Computed values

bare Mo(110), Si atom (bonded to O and 3 C) of intact adsorbed SiMe3(OH), coverage 0.89 per nm² by r2SCAN+rVV10 => bond length Si-O 1.71 Å, shortest bond length Si-C 1.85 Å, longest bond length Si-C 1.86 Å, height above the adsorbate-free surface's top heavy atom 3.8 Å